Computed values

r²SCAN-D4/SMD//B3LYP-D4 gives the aqueous cleavage of the Si-Cl bond of Si(SiH3)3-Cl (a cluster model of silicon after a halogen's etch) by HO2⁻ (keeping its O-O bond) (3 further explicit waters, etchant at 1 mol/L, an alternative to the lowest path found, associative path) (remark: this method missed its lab check; rough, as a constrained structure stands in for a saddle) a maximum Gibbs energy rise from the reactants or any minimum to a later transition state at 25 °C of 38.8 kJ mol⁻¹.

ωB97M-V/SMD//B3LYP-D4 gives Si nitride Si-N bond cleavage by F⁻ (Si(NH2)3-NHSi(NH2)3 cluster, water as solvent) (3 additional explicit water molecules, 1 M etchant, associative mechanism) (remark: this method missed its lab check; ωB97M-V's Si-N barriers are far below those from measured etch rates) a maximum Gibbs energy rise from the reactants or any minimum to a later transition state at 25 °C of 77.5 kJ mol⁻¹, a log10 of the pseudo-first-order Eyring rate constant per bond in s⁻¹ at 25 °C and 1 mol/L etchant of -0.8 and a log k_2 (Eyring, per bond, k_2 in M⁻¹ s⁻¹, 25 °C, infinite dilution) of -0.8.

ωB97M-V/C-PCM//B3LYP-D4 predicts that the aqueous cleavage of the Si-O bond of Si(OH)3-OSi(OH)F2 (a cluster model of SiO2) by F⁻ (3 further explicit waters, etchant at 1 mol/L, associative path) (remark: this method missed its lab check) has a maximum Gibbs energy rise from the reactants or any minimum to a later transition state at 25 °C of 38.4 kJ mol⁻¹ and a log10 of the pseudo-first-order Eyring rate constant per bond in s⁻¹ at 25 °C and 1 mol/L etchant of 6.1.

ωB97M-V/SMD//B3LYP-D4 gives Si–C bond cleavage in the SiC or SiCO cluster model Si(OH)2F-CH2SiH3 by F⁻ in aqueous solution (3 additional explicit water molecules, 1 M etchant, associative mechanism) (remark: this method missed its lab check) a maximum Gibbs energy rise from the reactants or any minimum to a later transition state at 25 °C of 143.5 kJ mol⁻¹, a log10 of the pseudo-first-order Eyring rate constant per bond in s⁻¹ at 25 °C and 1 mol/L etchant of -12.3 and a log k_2 (Eyring, per bond, k_2 in M⁻¹ s⁻¹, 25 °C, infinite dilution) of -12.3.

LC-ωPBE-D3(BJ)/SMD//B3LYP-D4 gives the aqueous cleavage of the Si-O bond of SiF3-OSiF3 (a cluster model of SiO2) by HF with H3O⁺ (3 further explicit waters, etchant at 1 mol/L, its parts already together, associative path) (remark: this method missed its lab check; rough, as its top isn't a saddle) a maximum Gibbs energy rise from the reactants or any minimum to a later transition state at 25 °C of 38.6 kJ mol⁻¹ and a log10 of the per-bond transition state theory rate in s⁻¹ at 25 °C with 1 M preformed etchant complex of 6.0.

PBE0-D3(BJ)/SMD//B3LYP-D4 predicts that the aqueous cleavage of the Ti-N bond of Ti(OOH)(OH)2-NHTi(OH)3 (a cluster model of titanium nitride in peroxide) by HCl (3 more waters included explicitly, 1 mol dm⁻³ etchant with its components already associated, metal first takes up the new ligand) (remark: this method missed its lab check; the metal has fewer neighbors than in many solids, so may react far more easily than its film; the metal may hold too few waters; ωB97M-V's barriers on metals are below measured ones; forms with a further bridge, which can be much lower, were left out) has a maximum Gibbs energy rise from the reactants or any minimum to a later transition state at 25 °C of 40.8 kJ mol⁻¹ and a log10 of the per-bond transition state theory rate in s⁻¹ at 25 °C with 1 M preformed etchant complex of 5.6.

ωB97M-V/C-PCM//B3LYP-D4 predicts that the aqueous cleavage of the Si-C bond of Si(OH)3-CH2OH (a cluster model of a low-k film, as made or after a plasma) by acid hydrolysis with H3O⁺ (3 further explicit waters, etchant at 1 mol/L, dissociative path) (remark: this method missed its lab check; probably too high, as the hydronium must stay beside the bond) has a maximum Gibbs energy rise from the reactants or any minimum to a later transition state at 25 °C of 183.4 kJ mol⁻¹ and a log10 of the pseudo-first-order Eyring rate constant per bond in s⁻¹ at 25 °C and 1 mol/L etchant of -19.3.

ωB97M-V/SMD//B3LYP-D4 gives the aqueous reaction of HCl with Ge(OH)3-NH2 (a model cluster for the oxidised surface of germanium nitride) that breaks the Ge–N bond (explicit solvation by 3 extra waters, 1 molar etchant in preassociated form, associative channel) (remark: this method missed its lab check) an activation free energy at 25 °C (largest rise from the reactants or any earlier minimum, on or off the pathway) of 37.1 kJ mol⁻¹ and a log10 of the per-bond transition state theory rate in s⁻¹ at 25 °C with 1 M preformed etchant complex of 6.3.